DFT results

## Ta [No. 229], uniaxial [111] strain of +2.4%, laterally clamped
r2SCAN+SOC results
density of states within about 0.2 eV of the Fermi level: 1.361 states/eV per atom
mean Fermi velocity: 5.675 10⁵ m/s
Drude plasma energy (mean over directions): 8.427 eV
Drude plasma energy (in the basal plane): 8.434 eV
Drude plasma energy (along c): 8.414 eV
resistivity times mean free path, ρλ (mean over directions): 4.482 10⁻¹⁶ Ω m²
experiment: unstrained Ta (Im-3m): plasma energy = 6.2 eV

## AgNO3 [R-3c]
GGA-PBEsol results
density of states within about 0.2 eV of the Fermi level: 1.057 states/eV per atom

## Au2CdSnTe4 [I-42m]
LAK results
density of states within about 0.2 eV of the Fermi level: 0.042 states/eV per atom

## Y2Au2Sn [Immm], on the lattice of Y2Pt2Sn
r2SCAN+rVV10 results
density of states within about 0.2 eV of the Fermi level: 0.646 states/eV per atom